{"compound": "InGaZnO4 in a low-density amorphous state at 5.24 g/cm³", "system": "O atom (bonded to 2 In and 1 Zn; 3.64 Å from the defect) at interstitial H (charge +1; as a hydroxyl; nearest metals Ga at 2.3 Å, Zn at 2.5 Å, In at 2.6 Å, Ga at 2.8 Å and Zn at 3.4 Å)", "method": "r²SCAN", "remark": "not checked against measurements; a learned potential made the glass; includes a lasting rearrangement of the glass; without the cell's charged background, about 0.2 eV higher per unit of positive charge; with the core hole its sign may differ", "initial-state O 1s binding-energy shift (relative to its element's mean in the defect-free film) [eV]": -0.45, "initial-state O 1s binding-energy shift (relative to the same atom without the defect) [eV]": 0.11}